compound; space group; system; functional; remark; result; experiment
HfZrO4; Pc; complex of a Si-on-Hf substitution and a N-on-O substitution, an ordered alloy, in its lowest form at each charge; DD-r2SCAN; "its two charges lie on unlike sites or axes; not checked against measurements"; "charge-state transition level (2+/−) referenced to the VBM 2.57 eV; pressure dependence of the (+2/-1) level above E_V, d(E_T − E_V)/dP 12 meV/GPa; pressure dependence of the (+2/-1) level depth below E_C, d(E_C − E_T)/dP 1 meV/GPa"; -
Te_S defect in a free-standing 1T-HfS2 monolayer; -; -; rev-vdW-DF2; "depends on the cell's size; one charge is never the lowest in HSE06 (negative U); such values missed their lab check"; "charge-state transition level (+/0) referenced to the VBM -0.08 eV; charge-state transition level (+/0) under the CBM 1.30 eV; absolute (+1/0) transition level (vacuum level = 0) -6.59 eV"; -
4H-SiC; -; Cl-on-C substitution, on the hexagonal site of C, net spin 1 μB at charge 0 and 0 μB at charge -1; HSE06; -; "charge-state transition level (0/−) referenced to the VBM 2.81 eV; charge-state transition level (0/−) under the CBM 0.33 eV"; -
monoclinic HfO2; -; Na-on-Hf substitution, net spin 1 μB at charge 0 and 0 μB at charge -1, in a metastable form at charge -1; HSE06; -; "charge-state transition level (0/−) referenced to the VBM 1.55 eV; charge-state transition level (0/−) under the CBM 4.17 eV"; -
GeAsSe; Pnna; I on Se's site; HSE06; this method missed its lab check; "charge-state transition level (+/−) referenced to the VBM 1.65 eV; charge-state transition level (+/−) under the CBM 0.66 eV"; -
beta-Si3N4; P63/m; complex of an interstitial O atom and an interstitial H atom, net spin 1 μB at charge 0 and 0 μB at charge -1, in a metastable form at charge 0; HISS; "one charge is never the lowest (negative U); this method missed its lab check"; "charge-state transition level (0/−) referenced to the VBM 1.55 eV; charge-state transition level (0/−) under the CBM 5.07 eV"; -
vacancy of B beside an adatom of H in free-standing monolayer h-BN; -; -; r2SCAN+rVV10; such values missed their lab check; "charge-state transition level (0/−) referenced to the VBM 1.91 eV; absolute (0/-1) transition level (vacuum level = 0) -4.14 eV"; -
3R-MoS2; R3m; Cu-on-Mo substitution; DD-RSH-CAM; "less sure for a partly filled d or f shell; a charge may not be stable; this method missed its lab check"; "charge-state transition level (2−/3−) referenced to the VBM 1.36 eV; charge-state transition level (2−/3−) under the CBM 0.02 eV"; -
Se-site Cl in free-standing GaSe single layer; -; -; dielectric-dependent range-separated hybrid r2SCAN; such values missed their lab check; "charge-state transition level (+/0) referenced to the VBM 2.29 eV; charge-state transition level (+/0) under the CBM 1.44 eV; absolute (+1/0) transition level (vacuum level = 0) -4.50 eV; charge-state transition level (0/−) referenced to the VBM 2.63 eV; charge-state transition level (0/−) under the CBM 1.11 eV; absolute (0/-1) transition level (vacuum level = 0) -4.16 eV"; -
hafnium atom replacing molybdenum next to a missing tellurium atom in a free-standing 2H-MoTe2 monolayer; -; -; rev-vdW-DF2; such values missed their lab check; "charge-state transition level (−/2−) referenced to the VBM 1.06 eV; charge-state transition level (−/2−) under the CBM 0.05 eV; absolute (-1/-2) transition level (vacuum level = 0) -4.02 eV"; -
wurtzite GaN; P63mc; Os on Ga's site, net spin 0 μB at charge +1 and 1 μB at charge 0; HSE06; -; "charge-state transition level (+/0) referenced to the VBM 2.87 eV; charge-state transition level (+/0) under the CBM 0.34 eV"; -
Si; -; interstitial Ru atom; HSE06; "a lower state may be missing; less sure for a partly filled d or f shell; a charge may not be stable; this method missed its lab check"; "charge-state transition level (0/−) referenced to the VBM 1.08 eV; charge-state transition level (0/−) under the CBM 0.06 eV"; Si (Fd-3m): defect level below the conduction band 0.22 eV (for Ru, acceptor, interstitial), defect level below the conduction band 0.14 eV (for Ru, acceptor, interstitial (uncertain))
trigonal YOF; -; interstitial Ta atom; G0W0@r2SCAN + r2SCAN relaxation energies; "a lower state may be missing; spin-orbit coupling matters here, and is left out; less sure for a partly filled d or f shell; the host's gap may be too narrow; not converged with the cell's size; not checked against measurements"; charge-state transition level (2+/+) referenced to the VBM 4.41 eV; -
ZnO; -; Ru-on-Zn substitution, in its lowest form at each charge; HSE06; not checked against measurements; "charge-state transition level (2+/+) referenced to the VBM 1.63 eV; pressure dependence of the (+2/+1) level above E_V, d(E_T − E_V)/dP -14 meV/GPa; pressure dependence of the (+2/+1) level depth below E_C, d(E_C − E_T)/dP 30 meV/GPa"; -
yttrium ad-atom on a free-standing InSe sheet one layer thick; -; -; dielectric-dependent range-separated hybrid r2SCAN; "the same atoms are lower as another defect; such values missed their lab check"; "charge-state transition level (+/0) referenced to the VBM 2.03 eV; charge-state transition level (+/0) under the CBM 1.15 eV; absolute (+1/0) transition level (vacuum level = 0) -4.91 eV; charge-state transition level (0/−) referenced to the VBM 2.62 eV; charge-state transition level (0/−) under the CBM 0.56 eV; absolute (0/-1) transition level (vacuum level = 0) -4.32 eV"; -
ScAl7N8; Cm; Fe-on-Sc substitution, an ordered alloy; DD-RSH-CAM; "less sure for a partly filled d or f shell; a charge may not be stable; this method missed its lab check"; "charge-state transition level (2+/+) referenced to the VBM 0.13 eV; charge-state transition level (2+/+) under the CBM 5.89 eV"; -